Calculated properties

compound & system & theory & remark & distance r(Ta–Si) to the 3 nearest Si atoms adjacent to Ta or to its site before relaxation [Å] & Ta–Si stretching force constant for the 3 nearest Si atoms among the neighbors of Ta and of its initial site [eV/Å²] & distance r(Ta–C) to the 3 nearest C atoms adjacent to Ta or to its site before relaxation [Å] & Ta–C stretching force constant for the 3 nearest C atoms among the neighbors of Ta and of its initial site [eV/Å²] & d(Ta–Si) for the 4th closest Si atom among the neighbours of Ta and of its initial site [Å] & k_stretch(Ta–Si) for the 4th closest Si to Ta among those adjacent to it or to its initial site [eV/Å²] \\
\hline
β-SiC & tantalum atom occupying a carbon lattice site (TaC), charge state +1, Ta relaxed off-center & PBEsol & from a small supercell, whose images affect the defect strongly & 2.31 & 17.6 & 2.34 & 5.5 & 2.70 & 4.4 \\